First-principles data

formula; space group; system; functional; remark; ionization potential [eV]
GeSb2Se2Te2; R3m; sheet, 1 layer; DFT (LDA); doubtful; 5.28
(110) rock-salt thallium bromide surface; Fm-3m, No. 225; t_film = 13.9 Å; PW91; -; 5.30
ordered Sn0.5Ge0.5S; -; ultrathin sheet; rev-vdW-DF2; -; 5.02
monoclinic HfSn2Se6; C2/m, No. 12; ultrathin sheet, 1L; optB88-vdW; -; 6.14
(11-20) trigonal ordered Si0.5Ge0.5 surface; P3m1, No. 156; H-capped slab of thickness 6.0 Å; DFT-PBE; -; 4.76
InGaAlP3; Cm; (010) surface, 4.0 Å film; MS2; -; 5.93
(010) monoclinic ordered ZnS0.8Se0.2 surface; Cm, No. 8; t_film = 3.8 Å; DFT-PBEsol; -; 6.01
MgZnO2; Cm; (010) surface, 6.5 Å film; DFT-PBE; -; 5.67